dissociation of adsorbed TiI₂ into adsorbed TiI and I on Si/Ti-terminated C54 TiSi₂(131) (a < b < c setting) by rev-vdW-DF2 => Ti-I distance in the transition state (breaking bond) 4.04 Å, magnitude of the transition state's imaginary frequency (rigid slab) 26 cm-1, net Bader charge on the adsorbate in the transition state 0.03 e, zero-point correction to the forward barrier -0.01 eV